Simulation summary

At the hybrid DFT (HSE06) level, Ta on Ga's site in zinc-blende GaP (space group F-43m) (charge 0, spin 1, about Td symmetry, nucleus: Ta with 4 P at 2.42 to 2.43 Å, part of the defect and with the most spin) (remark: transition-metal guests' couplings missed their lab check; much of the isotropic part may be the PAW potential's error; the PAW potential made test molecules' isotropic parts too large; the orbital term is left out, and may be large; the isotropic part lacks core polarization; in a test radical the isotropic part was over 25% off the all-electron value) shows a tantalum-181 hyperfine A-tensor principal value closest to zero of -145 MHz, an A(¹⁸¹Ta) principal component (intermediate in magnitude) of -145 MHz and a ¹⁸¹Ta hyperfine tensor principal value of largest magnitude of -145 MHz.